DFT results

NiAgCu2In2 intermetallic (P-6m2), under 1.5 GPa pressure / SevenNet-0 (machine-learned potential) / volume 15.9 Å³/atom
HgZnSeTe (R3m), -2% uniaxial strain parallel to [0001] / PBE0 / computed smallest direct gap 1.086 eV
CoFe7B4 (Cmm2) / revPBE / density of states within about 0.4 eV of the Fermi level 0.787 states/eV per atom / spin polarisation near the Fermi level -16.15 % / largest spin moment on one atom 1.906 μB
Ru5Ni intermetallic (P-6m2) / MACE-MPA-0 (machine-learned potential) (remark: without LO-TO splitting) / highest zone-center phonon frequency 234 cm-1
ordered Mg0.75Zn0.25O (P2/m) / DFT (PBE) / shear modulus (Hill average) 99.41 GPa / Young's modulus (Hill average) 245.1 GPa / Poisson's ratio (Hill average) 0.233 / longitudinal speed of sound in a polycrystal 8.146 km/s / transverse speed of sound in a polycrystal 4.807 km/s
SnPtS4 (P3m1), -0.8% biaxial strain in the (0001) plane / PBE+D3(BJ) / strain normal to the (0001) plane 0.904 %
SrAg4AsSb (R3m), -1.6% uniaxial strain parallel to [0001] / DFT (PBEsol) / lattice constant a 4.613 Å / lattice constant c 24.08 Å / density 8.035 g/cm³ / mean distance to the nearest neighbour 2.779 Å / shortest distance from As to its first shell of neighbours 2.647 Å / longest distance from As to its first shell of neighbours 2.715 Å
ordered Zr0.75Hf0.25O2 (P-4m2), biaxially strained by -2% in the (001) plane / DFT (PBEsol) / hole mass (harmonic mean over directions) 1.134 m_e / energy relative to the unstrained cell 17.14 meV/atom / mean in-plane stress, positive in tension -12.37 GPa